| Compound | Space group | System | Functional | Strain component in the direction normal to (0001) [%] |
|---|---|---|---|---|
| CdHgZn2Te4 | R3m | +2.25% biaxial strain in the (0001) plane | DFT (PBEsol) | -1.592 |
| ordered MnS0.5Se0.5 | R-3m | (0001) in-plane biaxial strain of +1.5% | DFT (PBEsol) | -1.402 |
| Cd1 Hg1 S3 Zn1 | P3m1 | (0001) in-plane biaxial strain of -2% | DFT (PBE) | 1.522 |
| Bi1 Cu3 S3 | R-3 | (0001) in-plane biaxial strain of +0.8% | DFT (PBEsol) | -0.696 |
| Ge2SbGaTe5 | P3m1 | -1.5% biaxial strain in the (0001) plane | rev-vdW-DF2 | 1.831 |
| Mo2 Se7 Te1 W2 | P3m1 | (0001) in-plane biaxial strain of -3% | PBE+D3(BJ) | 1.265 |
| Ca1 Ga2 P2 | P63/mmc | (0001) in-plane biaxial strain of +1.6% | DFT (PBE) | -0.800 |
| Hg1 Mg1 S3 Zn1 | P3m1 | (0001) in-plane biaxial strain of -0.8% | DFT (PBEsol) | 0.661 |
| Mo1 Re3 S4 Te4 | R3m | (0001) in-plane biaxial strain of -1.5% | DFT (PBE) | 1.218 |
| ordered Sc0.8Al0.2N | R-3m | (0001) in-plane biaxial strain of +1% | DFT (PBE) | -0.393 |
| Sb1 Se4 V1 | P-6m2 | (0001) in-plane biaxial strain of -1% | PBE+D3(BJ) | 0.646 |
| CoNi4Cu5 | P-6m2 | -3% biaxial strain in the (0001) plane | DFT (PBEsol) | 1.865 |
| Be1 O2 Zn1 | P3m1 | (0001) in-plane biaxial strain of -1.5% | DFT (PBE) | 0.760 |
| 6H-silicon carbide | P63mc | (0001) in-plane biaxial strain of +1% | DFT (PBE) | -0.186 |
| Cu2 Ru4 Ta3 Ti3 | P-3m1 | (0001) in-plane biaxial strain of +2.4% | r2SCAN meta-GGA | -2.054 |
| Ag1 Al1 Co1 | P3m1 | (0001) in-plane biaxial strain of +0.8% | DFT (PBE) | -0.682 |